DFT results

HSE06 run on In2Te3 in R-3c finished: calculated bandgap = 0.00 eV; vs lab value: In2Te3 (sphalerite, high-temperature, F-43m): band gap 1.0 eV (298 K, approximate)